PBEsol predicts that the band of the Sb-H stretch of SbH2 bonded to Si (the higher in wavenumber of 2 such; one mode per cell) at the reacting site after the step SbH3(g) → SbH2* + H* (at the two atoms of one dimer (bare Si and bare Si)) on silicon (001) (clean, 2x1 reconstruction) (cell area 2.4 nm²) (remark: the product may have lower forms) has a harmonic wavenumber of 1838 cm-1. rev-vdW-DF2 predicts that the band of the antisymmetric C-H stretch of CH3 bonded to N (the lower in wavenumber of 2 such; 3 modes per cell) at the reacting site before the step O-H* + O-Hf(NEtMe)3* → (O)2Hf(NEtMe)2* + HNEtMe (earlier: Hf(NEtMe)4 binds at O-H and loses NEtMe as HNEtMe) on a-SiO₂ surface at a coverage of 4.1 OH/nm² (cell area 1.5 nm²) (remark: such values missed their lab check in r2SCAN+rVV10; one small patch, and a learned potential made the glass) has a harmonic wavenumber (intensity-weighted mean) of 2919 cm-1. rev-vdW-DF2 gives the band of the rock of NH2 bonded to Si (2 modes per cell) at the reacting site before the step N-H* + Si(nPr)Cl3 → N-Si(nPr)Cl2* + HCl on β-phase Si₃N₄ (0001) surface with areal densities of 6.0 NH₂/nm² and 6.0 NH/nm² (cell area 1.5 nm²) (remark: such values missed their lab check in r2SCAN+rVV10; less sure, as it couples to atoms that were held) a harmonic wavenumber (intensity-weighted mean) of 840 cm-1.